Calculated properties

We ran DFT-LDA on ordered Cd0.2Mg0.7Zn0.1Te (No. 6) (remark: doubtful: it includes the strain energy of another functional's geometry) and found that its ΔHf is -0.68 eV per atom. We ran r²SCAN on a neutral O interstitial defect (O_i) in Fe3Ni2 (No. 12) (30 atoms per supercell) and found that its mean density of states in a window of roughly ±0.4 eV centred on EF is 0.680 states/eV per atom, its electron spin polarization in an energy window around EF is -60.37 %, its total spin moment ms of the cell is 58.77 μB and its highest spin magnetic moment among all atomic sites is 2.943 μB. We ran GGA-PBEsol on AlB3Ga2N6 (No. 8) and found that its static dielectric constant ε0 is 10.6. We ran GGA-PBEsol on the (10-10) face of tungsten mononitride (WN) (No. 186) (film thickness 7.5 Å) and found that its nearest-neighbor distance averaged over all atoms is 1.972 Å, its slab thickness between the outermost nuclei is 5.924 Å and its minimum nearest-neighbour distance is 1.918 Å. When ordered WNbSe1.5S0.5Te2 (No. 156) is calculated with PET-OMat-S (machine-learned potential) (remark: doubtful: it includes the strain energy of another functional's geometry), the ΔHf is -0.46 eV per atom. When the ordered Hg0.5Zn0.5S0.5Se0.5(11-20) surface (No. 156) (film thickness 4.1 Å) is calculated with r²SCAN, the CBM depth below vacuum is 3.78 eV. We ran vdW-DF-cx on a Pb dopant on a Mo site (Pb_Mo) (site 1 of 2) in ordered Ta0.5Nb0.5MoP2 (No. 38) (1-in-6 replacement) and found that its mean density of states in a window of roughly ±0.4 eV centred on EF is 0.449 states/eV per atom. When the (11-20) surface of Al2O3 (R-3) (7.3 Å film) is calculated with HSE06@PBE, the calculated direct band gap is 5.265 eV. Experiment gives bulk Al2O3 (hR10, R-3c) a band gap of 8.7 eV (ceramic, >99% purity). When a neutral Nb monovacancy (V_Nb) (5-fold site) in CN3Nb3SiZr2 (No. 8) (30-atom supercell, elemental reference states) is calculated with r²SCAN, the formation enthalpy is 1.19 eV. When ordered Cd0.5Hg0.5Te0.375S0.125Se0.5 (No. 160) is calculated with GGA-PBEsol, the enthalpy of mixing ΔH_mix from the R3m end members CdHgSSe and CdHgTeSe is 6.405 meV atom⁻¹. We ran r²SCAN on the (11-20) face of sodium bismuth tetrafluoride (NaBiF4) (No. 166) (film thickness 4.0 Å) and found that its specific surface energy is 0.29 J/m². When a Zr dopant on a Sc site (Zr_Sc) (site 1 of 2) in MnO3Sc (No. 185) (1-in-6 replacement) is calculated with GGA-PBEsol, the cell parameter a is 5.835 Å, the unit cell dimension c is 11.15 Å, the mean dopant–neighbour distance over the 7 closest atoms is 2.151 Å and the relative variation of the volume per atom is 1.212 %. When the Ge2PbSi(010) surface (No. 8) (film thickness 4.2 Å) is calculated with DFT-LDA (remark: doubtful: it includes the strain energy of another functional's geometry), the specific surface energy is 0.77 J/m². We ran GGA-PBE on a neutral F monovacancy (V_F) in sellaite (magnesium difluoride) (24 atoms per supercell) and found that its total spin moment ms of the cell is 1 μB and its highest spin magnetic moment among all atomic sites is 0.021 μB. We ran r²SCAN on the EuO2Sr(110) surface (No. 123) (film thickness 5.1 Å) and found that its total magnetic moment per atom is 1.75 Bohr magnetons per atom. We ran DFT-LDA on the orthorhombic zinc monoantimonide(100) surface (No. 61) (film thickness 9.4 Å) and found that its specific surface energy is 0.56 J/m². We ran r²SCAN on the cotunnite-type barium dihydride(010) surface (film thickness 6.2 Å) and found that its specific surface energy is 0.53 J/m². When the (001) face of dibarium titanate (Ba2TiO4) (No. 139) (film thickness 13.5 Å) is calculated with PET-OMat-S (machine-learned potential), the specific surface energy is 0.32 J/m². When Li3NbS3Te (No. 160) is calculated with GGA-PBE, the longitudinal wave velocity of the polycrystalline aggregate is 2.812 km/s, the vt (polycrystal) is 1.623 km/s and the elastic Debye temperature θD is 172.2 K. When the ordered Hf0.75Ti0.25O2(001) surface (No. 71) (film thickness 10.1 Å) is calculated with MACE-MPA-0 (machine-learned potential), the specific surface energy is 0.87 J/m². When CoPt (No. 10) is calculated with r²SCAN, the mean density of states in a window of roughly ±0.2 eV centred on EF is 0.818 states/eV per atom, the electron spin polarization in an energy window around EF is -64.57 % and the highest spin magnetic moment among all atomic sites is 2.064 μB. In experiments on CoPt (CuAuI type, P4/mmm), the ordered moment is 1.6 μB (for Co, atomically ordered). When S substituting for N (next to 2 Nb and 4 Ti) in Ti4NbN5 (C2/m) (1 in 15) is calculated with GGA-PBEsol, the mean density of states in a window of roughly ±0.4 eV centred on EF is 0.443 states/eV per atom. When the (11-20) surface of In2GaAlN4 (P3m1) (8.4 Å film) is calculated with GGA-PBE, the nearest-neighbor distance averaged over all atoms is 1.955 Å, the slab thickness between the outermost nuclei is 7.158 Å and the minimum nearest-neighbour distance is 1.814 Å. We ran PET-OMat-S (machine-learned potential) on Ga substituting for Pb (site 3 of 3) in Mg3Pb3S5Se (P3m1) (1 in 12) and found that its substitution energy E_sub is 0.61 eV.